At the r2SCAN meta-GGA level, the (11-20) facet of ZrTiN2 (#187) (9.1 Å film) shows a surface energy of 2.5 J/m².
At the DFT (PBE) level, the (0 0 1) facet of alpha-Sr2VO4 (12.8 Å film) shows a surface energy of 0.6 J/m².
According to AM05, the (1 1 0) facet of L10 FePd (7.7 Å film) (remark: doubtful: it includes the strain energy of another functional's geometry) has a surface energy of 2.2 J/m².
At the PET-MAD-S 1.6 (machine-learned potential) level, the (11-20) facet of Al3P2As (#156) (9.8 Å film) shows a surface energy of 0.9 J/m².
At the DFT (PBE) level, the (010) surface of InGaAlP3 (Cm) (4.0 Å film) shows a surface energy of 0.6 J/m².
At the PET-OMAD-S (machine-learned potential) level, the (010) surface of In3PAsSb (Cm) (4.4 Å film) shows a surface energy of 0.4 J/m².
At the EAM (force field) level, the (1 1 1) facet of Ag (#225) (4.7 Å film) shows a surface energy of 0.6 J/m². Measurements on Ag (Fm-3m) find a mean surface energy of 1.14 J/m² (crystal-vapor).
At the SevenNet-0 (machine-learned potential) level, the (1 1 0) facet of HfZrO4 (#88) (3.6 Å film) shows a surface energy of 0.9 J/m².
According to DFT (PBE), the (0 0 1) facet of TiNbCu2 (#10) (8.8 Å film) (remark: doubtful: it includes the strain energy of another functional's geometry) has a surface energy of 1.9 J/m².
At the PW91 level, the (11-20) facet of CSi3 (#156) (6.8 Å film) (remark: doubtful: it includes the strain energy of another functional's geometry) shows a surface energy of 0.7 J/m².
According to EAM (force field), the (11-20) facet of Ni3Cu3Al2 (#166) (10.2 Å film) has a surface energy of 1.4 J/m².
According to vdW-DF-cx, the (100) surface of BiCuSeO (P4/nmm) (5.8 Å film) (remark: doubtful: it includes the strain energy of another functional's geometry) has a surface energy of 0.9 J/m².